Computed values

bare Ru(0001) versus hydroxylated monoclinic HfO2(-111), with 2.3 terminal OH and 2.3 bridging OH per nm², initial uptake of bis(cyclopentadienyl)ruthenium with no inhibitor, under 10 Pa of precursor by transition-state theory on r²SCAN+rVV10 (no better than guessing on published processes) (remark: this method missed its lab check on sticking probabilities; first steps on ideal surfaces, not a film's selectivity; the reference surface relaxed to a lower form; this approach missed its lab check on selectivity; uptake on Ru(0001) may be too high; uptake on crystalline HfO2 may be too high) -> log10 of the uptake rate on Ru(0001) over that on crystalline HfO2 (150 °C) 18.2, log10 of the uptake rate on Ru(0001) over that on crystalline HfO2 (250 °C) 15.4, log10 of the uptake rate on Ru(0001) over that on crystalline HfO2 (350 °C) 13.6